First-principles data

With DFT-LDA, we obtain for A15 Mo<sub>3</sub>Ge a near-Fermi-level density of states (DOS, window half-width ≈ 0.4 eV) of 0.520 states/eV per atom.
Calculations on monoclinic Ga<sub>2</sub>Al<sub>3</sub>BSb<sub>4</sub>As<sub>2</sub> (No. 8) with GGA-PBEsol yield an excess enthalpy over a mechanical mixture of Cm Ga<sub>2</sub>Al<sub>3</sub>BAs<sub>6</sub> and Cm Ga<sub>2</sub>Al<sub>3</sub>BSb<sub>6</sub> of 18.37 meV atom⁻¹.
Calculations on tetragonal CsTl<sub>3</sub>Cd<sub>2</sub>Ti<sub>2</sub>O<sub>8</sub> (No. 81) with BEEF-vdW yield a formation enthalpy of -1.82 eV/atom.
With GGA-PBEsol, we obtain for the (100) face of orthorhombic AgCuNiSn (No. 40) (8.7 Å film) a specific surface energy of 1.09 J m-2.
With GGA-PBEsol, we obtain for P substituting for Te in Hf5Te4 (I4/m) (1 in 12) a near-Fermi-level density of states (DOS, window half-width ≈ 0.4 eV) of 0.579 states/eV per atom.
Calculations on the (10-10) face of hexagonal La<sub>3</sub>RhAl<sub>3</sub>Sn<sub>2</sub> (No. 189) (12.9 Å film) with optPBE-vdW yield a near-Fermi-level density of states (DOS, window half-width ≈ 0.2 eV) of 0.609 states/eV per atom.
Calculations on the (100) face of tetragonal SrMnGe (No. 129) (7.9 Å film) with HSE06 hybrid DFT (remark: doubtful: it includes the strain energy of another functional's geometry) yield a specific surface energy of 1.21 J m-2.
Calculations on a neutral H interstitial in Ca3Mg2Ag (C2/m) (36-atom cell) with r2SCAN meta-GGA yield a greatest distance moved by any host atom of 0.190 Å.
With GGA-PBEsol, we obtain for monoclinic BaYCuSe<sub>3</sub> (No. 11) an isotropic shear modulus μ (Hill approximation) of 28.27 GPa, an E<sub>VRH</sub> of 71.16 GPa, a Hill-averaged Poisson ratio of 0.259, a longitudinal wave speed c<sub>L</sub> in a polycrystal of 3.937 km/s, a transverse wave speed c<sub>T</sub> in a polycrystalline solid of 2.247 km/s and an elastic Debye temperature θ<sub>D</sub> of 250.8 K.
Calculations on Sn5Ge7 (P2) with HSE06 hybrid DFT yield a near-Fermi-level density of states (DOS, window half-width ≈ 0.4 eV) of 0.037 states/eV per atom.
Calculations on a lead substitutional on scandium (site 2 of 2) in rhombohedral Y<sub>2</sub>Sc<sub>2</sub>GaN<sub>5</sub> (No. 160) (1 in 6) with GGA-PBEsol yield a substitution energy E<sub>sub</sub> of 6.81 eV.
Calculations on a lead substitutional on indium in rhombohedral ScInS<sub>2</sub> (No. 166) (1 in 7) with GGA-PBEsol (remark: doubtful) yield a substitution energy E<sub>sub</sub> of 0.59 eV.